a Σ9(114) grain boundary in W with Cl in hole 1; r²SCAN; excess volume per unit grain boundary area 0.885 Å; specific resistance 1.685 fΩ m²
a Σ19(331) grain boundary in Cu with S in hole 3; r²SCAN; excess volume per unit grain boundary area 1.20 Å; specific resistance 1.154 fΩ m²
Ru (10-12) GB co-doped with C (interstitial position 1) and O (large-volume substitutional position); r²SCAN; excess volume per unit grain boundary area 1.33 Å; specific resistance 1.115 fΩ m²
(10-14) grain boundary of ruthenium whose interstitial holes 1 and 3 are both filled by O; r²SCAN; excess volume per unit grain boundary area 0.665 Å; specific resistance 0.786 fΩ m²
Cu Σ9(221) grain boundary with O at interstitial site 2 (2× supercell); r²SCAN; excess volume per unit grain boundary area 0.436 Å; specific resistance 0.539 fΩ m²
a Σ17(223) grain boundary in Cu with S in hole 1 and C in hole 3 and its roomy atom taken out and S for its tight atom; r²SCAN; excess volume per unit grain boundary area 1.66 Å; specific resistance 1.241 fΩ m²
Ru (21-30) grain boundary with S at interstitial site 1; r²SCAN; excess volume per unit grain boundary area 0.578 Å; specific resistance 0.871 fΩ m²
Σ3(111) GB in Rh with Cl segregated to one large-volume and one small-volume substitutional site per 3-fold supercell; r²SCAN; excess volume per unit grain boundary area 5.84 Å; specific resistance 168.548 fΩ m²